Computed values

According to r2SCAN meta-GGA, Mg5Zn(100) (space group P4/mmm) (terminated by a half-occupied layer of Mg2Zn, with 3 Mg beneath) has a work function of 3.8 eV.

At the r2SCAN with HSE06 band edges level, B on Si's site in LaSiBO5 (space group P31) shows an emission width at 300 K (electron capture at charge 0) of 0.83 eV.

According to HSE06 hybrid DFT, iron replacing indium in cubic In2O3 (site 8a at 0 0 0) (remark: further charges may be stable) has a zero phonon line (electron capture at charge +1) of 2.02 eV, a relaxation energy (electron capture at charge +1) of 0.99 eV, a mean phonon energy (electron capture at charge +1) of 68 meV, a lower bound on the Huang Rhys factor (electron capture at charge +1) of 14.5, a classical barrier to nonradiative capture (electron capture at charge +1) of 0.27 eV and an emission peak if radiative (electron capture at charge +1) of 1.03 eV.

According to r2SCAN meta-GGA, a dilute Ba impurity in Fe6Ge6Ti (space group P6/mmm) (remark: it replaces Ti; with a chemical potential of -1.44 eV for the replaced atom) has a heat of solution from its element of 1.54 eV.

At the r2SCAN meta-GGA level, NiAs-type BiRh(0001) (terminated by a half-occupied layer of Rh, with Bi beneath) shows a tensile surface stress averaged over directions of 2.0 N/m.

According to r2SCAN+U, As2BaNi2O8(0001) (space group R-3) (terminated by a half-occupied layer of Ba, with O beneath, from the bulk band edges) has an electron affinity of 1.4 eV.

At the r2SCAN with HSE06 band edges level, As vacancy in α-BaZn2As2 (space group Pnma) (site 4c at 0.35 0.25 0.04) (remark: further charges may be stable) shows an emission width at 300 K (hole capture at charge -2) of 0.27 eV.

At the r2SCAN meta-GGA level, ordered Sr0.5Ca0.5Au2(0001) (space group P6/mmm) (terminated by a half-occupied layer of Sr, with 2 Au beneath) shows a surface energy of 0.8 J/m².